First-principles data

crystal & case & theory & remark & O 1s binding energy shift without final-state effects, relative to the O average in the defect-free film [eV] & initial-state oxygen 1s core-electron binding energy minus that of the same atom without the defect [eV] \\
\hline
InGaZnO4 in the amorphous state & O atom (neighbours Ga at 1.90 Å (which has 4 O), Zn at 1.92 Å (4 O), Zn at 1.96 Å (4 O), In at 2.62 Å (5 O); 2.5 Å from the defect) at interstitial H (charge -1; as H on metal; nearest metals Zn at 1.7 Å, Ga at 1.7 Å, Zn at 2.7 Å, Ga at 3.2 Å and Ga at 3.2 Å) & DFT-r2SCAN & not checked against measurements; a learned potential made the glass; usually not the lowest form at this charge; without the cell's charged background, about 0.2 eV higher per unit of positive charge; with the core hole its sign may differ & -0.14 & -0.85 \\